crystal & space group & system & functional & remark & result & experiment \\
\hline
NaSrP & P-62m & (10-10) surface, 6.7 Å film & PBEsol & - & CBM depth below vacuum 2.47 eV & - \\
Cd$_{4}$Se$_{3}$S & Pm$\bar{3}$m & - & revPBE & doubtful & N(E) within ~0.4 eV of E$_{F}$ 0.133 states/eV per atom & - \\
tantalum arsenide (TaAs) & - & (100)-oriented film, approx. thickness 9 Å, Si instead of the outermost As & PBE & - & WF 4.62 eV & - \\
HfZrGeTiO$_{8}$ & P2 & - & MACE-MPA-0 (machine-learned potential) & - & VRH shear modulus G 45.87 GPa; E$_{VRH}$ 126.1 GPa; maximum phonon frequency at Γ (simulation cell) 771.1 cm-1; energy relative to the composition-weighted average of HfZr$_{2}$TiO$_{8}$ and HfGe$_{2}$TiO$_{8}$ in their C222 forms 5.890 meV per atom & - \\
MgHgTe$_{2}$ & R3m & (11$\bar{2}$0) surface, t$_{film}$ = 9.2 Å & revTPSS & - & CBM depth below vacuum 3.97 eV & - \\
GeSiO4 & Pmn21 & - & LAK & - & calculated energy gap 4.01 eV & - \\
2H-molybdenum ditelluride & - & free-standing 2D crystal, thickness of 2 layers & rev-vdW-DF2 & doubtful: two programs disagree under rev-vdW-DF2 & orientationally averaged effective hole mass (harmonic average) 4.426 m_e & - \\
FeNiB$_{2}$ & Pmc2$_{1}$ & (010) surface, t$_{film}$ = 11.7 Å & PBEsol & doubtful & N(E) within ~0.2 eV of E$_{F}$ 0.647 states/eV per atom & - \\
WTiC2 & R-3m & (10-10) surface, 3.5 Å film & LDA & - & ⟨d$_{NN}$⟩ 2.023 Å; film thickness (nucleus to nucleus) 2.466 Å; shortest nearest-neighbor distance 1.980 Å & - \\
Li5SbO5 & C2/m & neutral Li vacancy (site 2 of 3), 33-atom cell & PW91 & - & total magnetic moment per cell 0.987 μB; maximum site-projected spin moment 0.086 μB & - \\
α-quartz germanium dioxide & P3$_{1}$21 & (0001) surface, t$_{film}$ = 9.6 Å & HSEsol & - & calculated energy gap 5.08 eV & bulk GeO2 (hexagonal, quartz type, P3121): band gap = 6.6 eV \\
yttrium orthoaluminate (YAlO$_{3}$) & R$\bar{3}$c & (11$\bar{2}$0) surface, t$_{film}$ = 10.5 Å & PBEsol & - & E$_{vac}$ − E$_{VBM}$ 6.59 eV & - \\
Mg$_{3}$Zn$_{3}$S$_{5}$Se & P3m1 & - & PBE0 & - & calculated largest gap near E$_{F}$ 3.709 eV; calculated energy gap between occupied and unoccupied states 3.709 eV & - \\
Zn$_{2}$SSe & Pmc2$_{1}$ & (010) surface, t$_{film}$ = 20.5 Å & PBEsol & - & calculated minimum direct band gap 1.524 eV & - \\
rock salt lithium chloride & Fm$\bar{3}$m & Pt substitutional on Li, 1/16 substitution & LDA & - & total magnetic moment per cell 1 μB; maximum site-projected spin moment 0.638 μB & - \\
Ta$_{3}$Nb$_{5}$N$_{8}$ & Pm & - & PBE & - & N(E) within ~0.4 eV of E$_{F}$ 0.186 states/eV per atom & - \\
Ga4AlSb5 & R3m & - & PET-OMAD-S+D3(BJ) (machine-learned potential) & - & C$_{44}$ 23.19 GPa; Poisson's ratio (Hill) 0.288; hardness (Vickers, empirical estimate) 3.999 GPa; polycrystalline longitudinal elastic wave velocity v$_{l}$ 4.023 km s⁻¹; transverse elastic wave velocity in the polycrystal 2.195 km s⁻¹; Debye temperature Θ$_{D}$ from the average sound velocity 241.1 K & - \\
In$_{4}$AlGa$_{3}$N$_{8}$ & Pm & - & PBE & - & orientationally averaged effective hole mass (harmonic average) 0.213 m_e; energy relative to the composition-weighted average of InGaN$_{2}$ and InAlN$_{2}$ in their Pm forms -2.867 meV per atom & - \\
InGaS3 & R3c & (11-20) surface, 12.7 Å film & PBEsol+D3(BJ) & - & CBM depth below vacuum 5.00 eV & - \\
tantalum pentoxide (Ta$_{2}$O$_{5}$) & Pmmn & (010) surface, t$_{film}$ = 6.6 Å & HSE06@PBE & - & CBM depth below vacuum 3.10 eV & Ta2O5 (phase not stated): electron affinity = 3.3 eV \\
BaLi2GeSe4 & I-42m & - & PBEsol & - & transverse elastic wave velocity in the polycrystal 2.035 km s⁻¹; Debye temperature Θ$_{D}$ from the average sound velocity 231.2 K & - \\
GeSc$_{2}$S$_{4}$ & I$\bar{4}$m2 & - & LDA & - & volumetric mass density 3.571 g/cc; ⟨d$_{NN}$⟩ 2.514 Å; a-axis lattice constant 5.140 Å; c-axis length 10.24 Å; average distance between S and its 4 nearest neighbours 2.561 Å & - \\
NaCaHSiO4 & P21 & Li substituting for Na, 1 in 4 & MACE-MPA-0 (machine-learned potential) & - & substitution energy E$_{sub}$ -0.19 eV & - \\
YSc$_{4}$N$_{5}$ & I4/m & - & PBE & doubtful: it includes the strain energy of another functional's geometry & formation energy -1.84 eV/atom & - \\